Simulation summary

When Si on In's site next to interstitial O in bixbyite In2O3 (Ia-3) (charge 0, spin 1/2, on the In site with 6 O at a mean 2.19 Å, about C1 symmetry, nucleus: O with 1 Si at 1.68 Å and 3 In at 2.15 to 2.36 Å, 4.56 Å from the atom with the most spin) is calculated with HSE (remark: this charge is never the stable one), the ¹⁷O A-tensor eigenvalue of smallest magnitude is -5.14 MHz, the ¹⁷O A-tensor eigenvalue of intermediate magnitude is -5.21 MHz, the largest-magnitude principal value of the ¹⁷O hyperfine tensor is -17.0 MHz and the core correction A$_{1c}$ to the ¹⁷O Fermi-contact hyperfine coupling is 3.10 MHz.
When the band of the symmetric C-H stretch of CH3 bonded to Si (3 modes per cell) at the reacting site after the step Si-H* + SiMe3(NMe2) → Si-SiMe3* + HNMe2 on H-terminated Si(100)-(2×1) (one H per dimer atom) (1.2 nm² cell) is calculated with rev-vdW-DF2 (remark: the product may have lower forms), the ω$_{harm}$ (intensity-weighted mean) is 2928 cm^-1.